Calculated properties

compound	symmetry	case	functional	remark	result
reaction Al(N(CH3)2)2Cl* → Al(N(CH3)2)Cl* + N(CH3)2* on Al-terminated D023-ZrAl3(110)	-	-	r²SCAN+rVV10//rev-vdW-DF2	the same calculation in rev-vdW-DF2 missed its lab check	activation barrier from the adsorbed reactant 0.73 eV; energy of the transition state relative to the gas-phase reactant -2.46 eV
monoclinic HfO2 (-111) surface after fluorination (18.3 × 10¹⁴ F atoms/cm²)	-	surface Hf atom (bonded to 3 O and 4 F, and to C of the adsorbate; 2.2 Å below the adsorbate-free surface's top heavy atom) beside intact adsorbed AlMe3, 0.76 nm⁻² coverage	r²SCAN on r²SCAN+rVV10 geometries	the surface is metastable, as it has a lower form; partly dissociated, with a bond stretched by over 18%; at best metastable, as a reacted form is lower; a bond of the surface opens; less sure, as electrons probably drifted into a level that the hole pulls down	Bader charge of Hf (with the core hole, counting its charge) 2.72 e
gas-phase dissociative electron attachment e⁻ + S(OtBu)2 → S(OtBu) + OtBu⁻	-	-	PBE0-D3(BJ)//ωB97X-D3(BJ)	not checked against measurements	thermochemical threshold energy at 0 K 0.97 eV
OH/H2O-terminated GaN(0001) in a 3:1 ratio over all outermost Ga atoms	-	reaction O-H* + TiCl4 → O-TiCl3* + HCl (first ligand exchange), periodic surface cell, 1.05 nm²	transition-state theory on rev-vdW-DF2//r²SCAN+rVV10	r2SCAN+rVV10 missed its lab check on barriers; a higher saddle may lie on the way; other bonds change too; the polar slab has an unscreened field; the saddle may be that of another motion	log10 of the rate constant of crossing the barrier in s⁻¹ (from the adsorbed state, 400 °C) 3.8
alpha-quartz silica	P3_221	S–S complex (S_O–S_O), charge +1, spin 1/2, about C2 symmetry, nucleus: Si with 3 O at 1.59 to 1.60 Å and 1 S at 2.15 Å, 2.15 Å from the atom with the most spin, mean of 2 alike	r²SCAN on HSE06 geometries	-	net spin on the atom (in its Voronoi cell) 0.010 electrons
NH2/NH-terminated β-Si3N4(0001) (6.0 and 6.0 nm⁻², respectively)	-	reaction N-H* + GeH4 → N-GeH3* + H2 (first ligand exchange), slab area 1.50 nm² per cell	HSE06-D3(BJ)//r²SCAN+rVV10 with a CCSD(T) cluster correction	not checked against measurements	adsorption energy before reaction (negative if bound) -0.27 eV; reaction energy (from the separated reactants to the separated products) -0.09 eV; reaction energy (from the separated reactants to the adsorbed products, before desorption) -0.16 eV; desorption energy of the gaseous product 0.07 eV
2H-MoS2	P63/mmc	F on S's site next to N on S's site, 2H polytype, at the measured lattice, charge -1, Cs symmetry, local vibrational mode: the highest of 5	HSE06	-	harmonic wavenumber 596 cm-1
α-alumina	R-3c	interstitial Ni, charge +3, spin 1/2, about Ci symmetry, nucleus: Ni with 6 O at 1.85 to 1.98 Å and 2 Al at 2.27 to 2.28 Å, part of the defect and with the most spin	DD-PBE0 on HSE06 geometries	transition-metal guests' couplings missed their lab check; much of the isotropic part may be the PAW potential's error; the orbital term is left out, and may be large	isotropic ⁶¹Ni hyperfine coupling a 62.1 MHz
RuO4 adsorbed on Si(110), with one H on each top Si atom	-	coverage 0.80 per nm², intact	RPBE-D3//r²SCAN+rVV10	not checked against measurements; at best metastable, as a reacted form is lower in r2SCAN+rVV10; a bond of the surface opens	adsorption energy (negative if bound) -2.20 eV
gaseous GeCl3(OSiMe3)	-	name: trichloro(trimethylsiloxy)germane	binary-encounter-Bethe (BEB) theory on G0W0 levels//ωB97X-D3(BJ)	not checked against measurements	electron-impact ionization rate coefficient (Maxwellian electrons, kT = 2 eV) 3.9e-16 m³/s; electron-impact ionization rate coefficient (Maxwellian electrons, kT = 3 eV) 4.1e-15 m³/s; electron-impact ionization rate coefficient (Maxwellian electrons, kT = 5 eV) 3.1e-14 m³/s; electron-impact ionization rate coefficient (Maxwellian electrons, kT = 10 eV) 1.8e-13 m³/s
AlN (P63mc) at a doping level of 3.0×10²¹ cm⁻³ (6.25% substitution of N by Se)	-	regularly spaced neutral dopants, constrained to the pristine r2SCAN cell, no SO coupling	LAK on r²SCAN geometries	not checked against measurements; the structure may be peculiar to so small a cell	calculated mean energy of the minority-spin Se p level in the gap (above the valence band edge) 0.10 eV; calculated bottom of the minority-spin Se p level in the gap (above the valence band edge) -0.46 eV; calculated top of the minority-spin Se p level in the gap (above the valence band edge) 0.55 eV; filling of the minority-spin Se p level in the gap 100 %; share on Se of the minority-spin Se p level in the gap 33 %
carbon	Fd-3m	H–vacancy complex (H_i–V_C), total spin moment of 2 μB in the -1 charge state and 1 μB in the -2 charge state	r²SCAN	such values missed their lab check	emission width at 0 K (hole capture at charge -2) 0.29 eV
zinc-blende Si0.5Ge0.5	-	vacancy–Sb complex (V_Si–Sb_Si), ordered-alloy cell, N↑ − N↓ equivalent to 2 μB with defect charge -1 and 1 μB with defect charge -2	r²SCAN	the same atoms are lower as another defect; the spin is unsure; a lower electronic state was found; it has rearranged away from the named sites; such energies were too low in their lab check	vertical emission energy if radiative (electron capture at charge -1) 0.07 eV; vertical photoionization energy (hole release from charge -1) 0.71 eV
gas-phase dissociation Mg(OH)(Me-amd)⁺ → Mg(OH) + Me-amd⁺ (rearranged)	-	Me-amd: N,N'-dimethylacetamidinato	ωB97M-V//ωB97X-D3(BJ)	not checked against measurements	dissociation energy at 0 K 4.97 eV
a-Ga-Zn-O (cation ratio Ga:Zn = 1:2)	-	O atom (bonded to 1 Ga and 3 Zn; 3.03 Å from the defect) at interstitial H (charge -1; as a hydroxyl; nearest metals Zn at 2.2 Å, Zn at 2.4 Å, Zn at 2.4 Å, Zn at 2.4 Å and Zn at 2.7 Å)	r²SCAN	not checked against measurements; a learned potential made the glass; metals trap two of the electrons, and in HSE06 such forms are almost never as stable as charge +1; includes a lasting rearrangement of the glass; without the cell's charged background, about 0.2 eV higher per unit of positive charge; with the core hole its sign may differ	initial-state O 1s binding-energy shift (relative to its element's mean in the defect-free film) 0.48 eV; initial-state O 1s binding-energy shift (relative to the same atom without the defect) 0.46 eV
heavily Te-doped GaAlAs2 (P-4m2) with 3.12% substitution on the As sublattice (6.8×10²⁰ cm⁻³)	-	ordered alloy supercell, periodic charge-neutral doping, pristine r2SCAN lattice constants, SOC not included	r²SCAN	the same calculation in HSE06 missed its lab check	optical effective mass along c (undoped host with as many electrons in rigid bands) 0.387 m_e; optical effective mass perpendicular to c (undoped host with as many electrons in rigid bands) 0.306 m_e